Calculated properties

Q: What does RPBE+D4 give for the Ir(111)/double-layer graphene coincidence interface containing F (one solute atom per 0.83 nm², matched at 13:16 surface cells, rotated by 13.9°, graphene strained by -0.5% and -0.5%) (remark: the same calculation in r2SCAN missed its lab check; an idealized interface, with no sites tried inside the graphene)?
A: The Rice-Wang strengthening energy per solute atom (negative if embrittling) with the solute on the graphene fracture surface is 0.67 eV.

Q: What does PBEsol ΔSCF on r2SCAN geometries give for Ga incorporated on the Zn sublattice neighboring Na incorporated on the Zn sublattice in ZnO (charge 0, atom: O with 1 Ga at 1.83 Å, 2 Zn at 1.97 to 1.98 Å and 1 Na at 2.21 Å, 1.8 Å from the defect) (remark: such values missed their lab check)?
A: The O 1s core-electron binding energy shift (ΔCEBE) relative to the pristine lattice is 0.09 eV.

Task: estimate the rev-vdW-DF2 result for CH₃CH₂CHC/Pt(111).
Answer: shortest interfacial C–Pt bond, adsorbate C to surface Pt 1.98 Å and length of the longest C-C bond within the adsorbed species 1.53 Å

Task: estimate the HSE06 ΔSCF on r2SCAN+rVV10 geometries result for a C atom (bonded to H and 3 C; one of 3 alike) of intact adsorbed Al(iBu)3 on low-cristobalite SiO₂ (101) facet terminated by single silanols at 4.9/nm² (coverage 0.61 per nm²) (remark: its lab check passed, but had no case like this).
Answer: C 1s core-electron binding energy (CEBE) from the adsorbate-free substrate's vacuum level on a scale anchored to one measured line 289.74 eV

Task: estimate the PBEsol on HSE06 geometries result for the mean line of the regular Zn atoms inside the amorphous InGaZnO4 in a stack of amorphous SiO₂ film on amorphous InGaZnO₄ (remark: one small model of the interface).
Answer: RMS deviation of per-atom initial-state Zn 2p shifts from their mean 0.22 eV

Q: What does transition-state theory on r2SCAN+rVV10 give for the reaction MoCl5 → MoCl4* + Cl* at a full inhibitor layer of butylphosphonic acid (bound by BuPO3H2 + OH* → PC4H10O3* + H2O; 4.7 per nm²) on amorphous Ta₂O₅ with 4.7×10¹⁴ OH/cm² (1.27 nm² cell, gas at 10 Pa) (remark: not checked against measurements; from a constrained structure, not a true saddle; one patch of a glass that a learned potential made; the slab has a lower form; with estimated vibrations)?
A: The log10 of the prefactor of the reaction from the adsorbed state in s⁻¹ at 400 °C is 12.8 and the log10 of the forward rate constant from the adsorbed state (s⁻¹) at 400 °C is -26.9.

Q: What does optB88-vdW//r2SCAN+rVV10 give for the reaction [C6H4N3]* + Ru(tmm)(CO)3 → [C6H4N3]Ru(tmm)(CO)2* + CO (Ru(tmm)(CO)3 = tricarbonyl(trimethylenemethane)ruthenium) at a full inhibitor layer of benzotriazole (bound by benzotriazole + NH2* → C6H4N3* + NH3; 3.4 per nm²), less one molecule per cell, on a-Si₃N₄ surface bearing 4.3 NH₂ groups and 4.3 NH groups per nm² (1.16 nm² cell) (remark: not checked against measurements; its edge-sharing tetrahedra may be unusually reactive; one patch of a glass that a learned potential made; the slab has a lower form)?
A: The adsorbed-product state energy with respect to the isolated reactants is 0.42 eV and the ΔE_rxn (separated reactants → separated products) is 0.43 eV.

Q: What does r²SCAN give for interstitial Cu in zinc-blende AlP [F4̄3m, No. 216] (charge +1)?
A: The Cu self-force constant (same in all directions) is 3.0 eV/Å².

Task: estimate the rev-vdW-DF2 result for the reaction AlH(CH3)2F* → AlH(CH3)2* + F* on Al-terminated RuAl(100).
Answer: dTS(Al-F), breaking bond 3.39 Å, imaginary frequency of the transition state (magnitude, rigid slab) 67 cm⁻¹, q_ads(TS), net Bader charge -1.26 e and zero-point energy correction to the forward activation energy -0.01 eV

Q: What does one-shot HSE06 on r2SCAN+rVV10 orbitals and geometries give for a free-standing (-111) film of 6 cation layers cut from monoclinic (P21/c) HfO2 (bare, doped with 2 Sc for Hf and 1 O vacancy per 44 Å² cell, dopants in the second cation layer) (remark: the same calculation in r2SCAN+rVV10 missed its lab check)?
A: The segregation energy from the film's middle (negative if favorable) is -0.07 eV per Sc.

Q: What does r²SCAN give for Al₅Ni₂Zr [I4/mmm, No. 139] (remark: not checked against measurements)?
A: The (ρ₀λ)_a, constant mean free path is 13.3 ×10⁻¹⁶ Ω m², the ρλ along the c axis at constant λ is 34.0 ×10⁻¹⁶ Ω m² and the direction-averaged ρ₀λ product (constant mean free path approximation) is 16.7 ×10⁻¹⁶ Ω m².

Task: estimate the ωB97M-V/SMD//B3LYP-D4 result for the TS1 structure for attack of H₂SO₄ on Al(OH)₂(H₂O)-NHAl(OH)₂(H₂O) (a molecular model of AlN) leading to Al–N cleavage in water (3 further explicit waters, etchant at 1 mol/L, its parts already together, a path on which the metal first binds the new group; at this point: Al-O forms and H transfer).
Answer: Al–N(leaving group) Wiberg bond index 0.47, q_IAO(central Al) 1.56 e, IAO partial charge of the leaving nitrogen atom -1.06 e and forming-bond Al–O Wiberg index 0.11

Q: What does rev-vdW-DF2//r2SCAN+rVV10 give for HCl adsorbed on Si(111), with one Cl on each top Si atom (coverage 0.87 per nm², intact) (remark: not checked against measurements)?
A: The adsorption energy (negative if bound) is -0.14 eV.

Q: What does PBEsol on HSE06 geometries give for N incorporated on the O sublattice in monoclinic HfO₂ (charge +2, spin 1/2, on the O site with 3 Hf at a mean 2.08 Å, about C1 symmetry, nucleus: O with 3 Hf at 2.06 to 2.15 Å, 2.6 Å from the atom with the most spin)?
A: The isotropic hyperfine interaction with the oxygen-17 nucleus is -4.60 MHz, the axial component of the ¹⁷O hyperfine tensor, (A∥ − A_iso)/2 is -7.02 MHz and the spin-up minus spin-down electron count in the atom's Voronoi cell is 0.046 electrons.

Q: What does r2SCAN+rVV10 give for chlorine-doped 2H-WS₂ (P63/mmc) at a doping level of 7.7×10²⁰ atoms/cm³ (2.08% S-site substitution) (bulk layered crystal, periodic array of neutral dopants, at the undoped r2SCAN+rVV10 lattice) (remark: not checked against measurements; rough, as the carriers share unlike valleys)?
A: The average linear lattice expansion if the cell were free to relax is -0.053 %, the c-axis strain εc for an unconstrained cell is -0.076 %, the strain ⊥ c expected on cell optimisation is -0.042 %, the relative change in lattice parameter per unit dopant concentration is -0.70 Å3 and the computed change in Eg due only to the lattice strain from the dopants is -0.003 eV.

Q: What does a collision-limit estimate on ωB97M(2)//PBE0-D3(BJ) give for the gas-phase reaction Zr(OMe)3(OEt) → Zr(OMe)2(OEt) + OMe (remark: not checked against measurements)?
A: The log10 of the upper-bound first-order rate constant (s⁻¹) in the high-pressure limit at 200 °C is -31.8, the log10 of the upper-bound first-order rate constant (s⁻¹) in the high-pressure limit at 300 °C is -22.7 and the log10 of the upper-bound first-order rate constant (s⁻¹) in the high-pressure limit at 400 °C is -16.3.

Task: estimate the ωB97M-V/SMD//B3LYP-D4 result for Si-C cleavage by F⁻(aq) in Si(CH₂SiH₃)₂(OH)-CH₂SiH₃ (cluster model for SiC or SiCO) (3 further explicit waters, etchant at 1 mol/L, associative path) (remark: this method missed its lab check; in ωB97M-V/SMD it lies below a neighboring minimum, so is no barrier from that side).
Answer: relative Gibbs energy of TS1 (Si-F formation, 25 °C, separated reactants taken as zero) 59.6 kJ/mol

Q: What does r2SCAN + Boltzmann transport with a constant relaxation time give for AlLa₃ [Pm3̄m, No. 221] (r2SCAN structure) (remark: this method missed its lab check on Hall coefficients for a constant mean free path; the lattice has imaginary phonons at 295 K in one or more functionals)?
A: The weak-field ordinary Hall coefficient at 295 K is -0.788 ×10⁻¹⁰ m³/C.

Task: estimate the BEEF-vdW on rev-vdW-DF2 geometries result for an ordered monolayer of the thiol C18H38S (R-SH → RS* + H*, R = octadecyl, H* on a surface anion) on bare GaN(10-10) (remark: not checked against measurements; a small difference, which magnifies errors).
Answer: differential reaction energy per molecule from 2.43 to 3.04 molecules/nm² (negative = favorable) -3.7 eV and differential reaction energy per molecule from 3.04 to 4.06 molecules/nm² (negative = favorable) -3.4 eV

Q: What does optB88-vdW//rev-vdW-DF2 give for β-Nb₂N (remark: not checked against measurements)?
A: The Gibbs free energy of formation at 200 °C from solid Nb and N₂ gas at 1 bar (harmonic approximation) is -0.852 eV per atom, the Gibbs free energy of formation at 300 °C from solid Nb and N₂ gas at 1 bar (harmonic approximation) is -0.816 eV per atom and the Gibbs free energy of formation at 400 °C from solid Nb and N₂ gas at 1 bar (harmonic approximation) is -0.781 eV per atom.

Task: estimate the PBE0-D3(BJ)//ωB97X-D3(BJ) result for the protolytic ligand substitution of AlCl₃(g) with (CH₃)₂NNH₂(g) that produces Al(CH₃N(CH₃)NH)Cl₂(g) and releases HCl(g).
Answer: enthalpy change of the reaction at 298 K 31.5 kJ/mol

Task: estimate the r2SCAN + Boltzmann transport result for L12 AlZr₃ (remark: this method missed its lab check).
Answer: carrier mean free path of the electrons at 295 K, as the ρλ product over the electron-phonon resistivity 4.08 nm and current-weighted electron mean free path at 295 K 4.39 nm

Q: What does r2SCAN molecular dynamics give for the recoil ejection of Mo from the surface of adsorbate-free Mo(211) (kick along the outward normal to the Mo atom, which has 8 Mo-Mo bonds to the surface and is outermost, 0.97 nm² cell at 0 K) (remark: this method missed its lab check on differences between elements' cohesive energies)?
A: The energy threshold for recoil-induced ejection (E_thr) is 7.12 eV and the ratio of threshold recoil energy to frozen-atom removal energy is 1.04.

Task: estimate the r²SCAN result for a Zn atom (bonded to 5 O; 3.83 Å from the defect) at an O vacancy holding one H (charge +1; as H on metal; the missing O was bonded to 2 Ga and 2 Zn; nearest metals Ga at 1.9 Å, Zn at 2.1 Å, Zn at 2.5 Å, Ga at 3.0 Å and Zn at 3.1 Å) in amorphous mixed oxide of indium, gallium and zinc in the atomic proportions 1:3:6 (remark: such values missed their lab check; a learned potential made the glass).
Answer: ⁶⁷Zn quadrupole coupling C_Q (eQV_zz/h) -24.5 MHz and asymmetry parameter of the nuclear quadrupole interaction 0.18

Q: What does HSE06-D3(BJ)//r2SCAN+rVV10 give for the reaction SnCl4(g) → SnCl3* + Cl* (dissociative adsorption; SnCl3 goes to the Ge atom and Cl to the Si atom) at neighbouring atoms of two dimers in one row (bare Si and bare Ge) on 2×1-reconstructed Si(001), otherwise H-terminated (2.36 nm² cell) (remark: not checked against measurements)?
A: The binding energy before reaction (negative if bound) is -0.57 eV and the reaction energy relative to the separated reactants is -3.56 eV.

Task: estimate the HSE06 on r2SCAN geometries result for an O atom (bonded to 2 In and 2 Zn at 1.97 to 2.18 Å) (the lower in coupling of 2 such) in amorphous oxide of In and Zn in the atomic ratio 1:3 (defect-free, quenched sample 3) (remark: such values missed their lab check; a learned potential made the glass).
Answer: ¹⁷O C_Q -1.78 MHz

Task: estimate the r2SCAN + Landauer transport result for the asymmetric 43.1° grain boundary (3 -15 5)/(13 -9 3) (Σ37) in fcc Ir (remark: this method missed its lab check; a form of nearly equal energy has another resistance).
Answer: RA 0.693 fΩ m², average electron reflection coefficient, incident from the (3 1̄5 5) grain 58.8 %, average electron reflection coefficient, incident from the (13 9̄ 3) grain 58.3 % and Landauer conductance per unit cross-sectional area 0.8446 ×10¹⁵ S/m²

Q: What does optB88-vdW//r2SCAN+rVV10 give for the reaction Ru(dmbd)(CO)3 → RuC9H10O3* (in which its C bonds to the surface's O; Ru(dmbd)(CO)3 = tricarbonyl(2,3-dimethylbutadiene)ruthenium) on monoclinic ZrO₂(1̄11), hydroxylated (4.5 bridging OH per nm²) (1.33 nm² cell) (remark: not checked against measurements)?
A: The reaction energy to the adsorbed products relative to the separated reactants (annealed surface) is -0.61 eV.

Task: estimate the LAK on r2SCAN geometries result for a Ga atom (bonded to 5 O; 3.61 Å from the defect) at interstitial H (charge +1; as a hydroxyl; nearest metals Ga at 2.4 Å, In at 2.4 Å, Ga at 2.6 Å, Ga at 2.6 Å and In at 2.8 Å) in amorphous oxide of In and Ga in the atomic ratio 2:1 (remark: such values missed their lab check; a learned potential made the glass; includes a lasting rearrangement of the glass; the sign means little, as η is near 1).
Answer: C_Q (e²qQ/h) of ⁷¹Ga -13.2 MHz

Task: estimate the RPBE//r2SCAN+rVV10 result for an inhibitor layer of 1,2-ethanedithiol (bound by ethanedithiol → C2H5S2* + ½ H2) on clean TiN(100) surface (1.78 nm² cell) (remark: r2SCAN+rVV10 missed its lab check on layers' densities and losses).
Answer: reaction energy per added molecule from 0 to 0.6 per nm² -0.74 eV, reaction energy per added molecule from 0.6 to 1.1 per nm² -0.80 eV, reaction energy per added molecule from 1.1 to 1.7 per nm² -0.64 eV, reaction energy per added molecule from 1.7 to 2.2 per nm² -0.59 eV, reaction energy per added molecule from 2.2 to 2.8 per nm² -0.20 eV and reaction energy per added molecule from 2.8 to 3.4 per nm² 0.20 eV

Q: What does r2SCAN-D4/SMD//B3LYP-D4 give for aqueous Si-N acid hydrolysis of Si(NH₂)₂F-NH₂ (SiN cluster model) with H₃O⁺ (3 further explicit waters, etchant at 1 mol/L, a second alternative to the lowest path found, associative path) (remark: this method missed its lab check; ωB97M-V's Si-N barriers are far below those from measured etch rates)?
A: The effective activation Gibbs energy at 25 °C (maximum rise above the lowest preceding minimum, reactants included) is 52.5 kJ/mol.

Q: What does r2SCAN+rVV10 on rescaled rev-vdW-DF2 geometries give for substitutional Rh on one Si site 4.4 Å below the Si-terminated (112) surface of tetragonal MoSi₂ (remark: the same calculation in rev-vdW-DF2 missed its lab check on pure metals)?
A: The energy to replace one silicon atom with rhodium using the elemental solids as reservoirs is 2.60 eV.